Computed values

formula & space group & case & theory & remark & result \\
\hline
Sr4IrAu & P4/mmm & - & LDA & - & electronic density of states near the Fermi level (within about 0.2 eV) 0.186 states/eV per atom \\
ScZrAl & I4mm, no. 107 & - & r²SCAN & - & lowest zone-centre optic mode frequency (negative when imaginary) 177.7 cm⁻¹ \\
Ni$_{2}$Ge & P6$_{3}$/mmc, no. 194 & under biaxial strain of +1% in the (11$\bar{2}$0) plane & HSE06 & - & electronic density of states near the Fermi level (within about 0.2 eV) 0.415 states/eV per atom; strain energy 1.473 meV/atom; average in-plane normal stress (+ tensile, − compressive) 2.080 GPa \\
Hf2Mn3Ga & R-3m & -0.5% biaxial strain in the (0001) plane & r²SCAN & - & lowest zone-centre optic mode frequency (negative when imaginary) 115.9 cm⁻¹ \\
RbCd$_{2}$BO$_{3}$BrCl & R3, no. 146 & - & PBEsol & - & volume 26 Å³/atom \\
YNi2GeAs & I4mm & - & r²SCAN & - & computed bandgap 0.0 eV \\
Mg2CoPtCu4 & I4/mmm & - & PBEsol & not the ground state & formation energy from the elements -0.1 eV atom⁻¹ \\
Ca2LaSc & P4mm & on the lattice of Ca2LaY & r²SCAN & - & product of resistivity and electron mean free path in the ab plane 39.65 10⁻¹⁶ Ω m²; bulk resistivity × MFP, c direction 73.51 10⁻¹⁶ Ω m² \\
Ga2BiAsO8 & Cmmm & - & r²SCAN & - & volumetric mass density 7.217 g/cm³; avg. NN distance r$_{NN}$ 1.905 Å; lattice parameter along the a axis 6.341 Å; lattice constant b 6.546 Å; unit-cell parameter c 6.112 Å; mean distance between the arsenic site and the 6 closest atoms 1.853 Å \\
CaAg$_{2}$GeSi & I4mm, no. 107 & - & r²SCAN & - & resistivity ρ at 300 K 10 μΩ·cm \\
CoCuAg$_{8}$ & Cmmm, no. 65 & fixed CoCuPt$_{8}$ cell & r²SCAN & - & spin polarization near the Fermi level -6.90 %; max. atomic spin moment m$_{s}$ 1.929 Bohr magnetons \\
ordered Cs$_{0.5}$K$_{0.5}$Br$_{0.5}$I$_{0.5}$ & R3m, no. 160 & - & PBEsol+D3 & - & effective mass of electrons 0.33 mₑ \\
Mg$_{2}$PbHg$_{3}$Se$_{3}$Te$_{3}$ & Cm, no. 8 & - & HSE06 & - & volumetric mass density 6.279 g/cm³; avg. NN distance r$_{NN}$ 2.703 Å; lattice parameter along the a axis 7.952 Å; lattice constant b 13.78 Å; unit-cell parameter c 7.615 Å; β angle of the conventional unit cell 110.5 degrees \\
LaInO$_{3}$ & Imma, no. 74 & - & PBEsol & - & lowest zone-centre optic mode frequency (negative when imaginary) -67.69 cm⁻¹ \\
Al$_{3}$PAs$_{2}$ & Imm2, no. 44 & - & optB86b-vdW & - & volume 22 Å³/atom \\
BaMnFeP2 & I-4m2 & - & HSE06 & doubtful & spin polarization near the Fermi level 53.10 % \\